Within DFT-r2SCAN, MnPd5S in P4/mmm is found to have an electronic density of states at the Fermi level N(E_F) of 0.39 per eV per atom. Within DFT-r2SCAN, Pd4CuAl5 in P4/mmm, no. 123 is found to have a ρλ along the worst axis of 15.1 ×10⁻¹⁶ Ω m². Rb2TlRuCl6 in I4/m was studied in r2SCAN+rVV10, where its density-of-states mass of conduction electrons equals 4.2 m_0, its effective density of states in the conduction band at room temperature equals 2.1e+20 per cm³, its energy offset of the next same-spin conduction band equals 1.00 eV, its hole effective mass equals 6.2 m_0, its density-of-states mass m_d* for holes equals 6.1 m_0 and its effective density of states in the valence band at room temperature equals 3.7e+20 per cm³. Within DFT-r2SCAN, ordered ScHf0.25Zr0.75N2 in R-3m, no. 166 (remark: metallic, and in good metals electrons carry most of the heat) is found to have a Pugh's ductility index (B/G) of 1.35, a longitudinal elastic wave velocity (v_l) of 8.45 km s⁻¹, a shear sound velocity of 5.16 km s⁻¹, a v_m of 5.70 km s⁻¹, a Debye temp. of 748 K and a κ_min of 2.0 W m-1 K-1.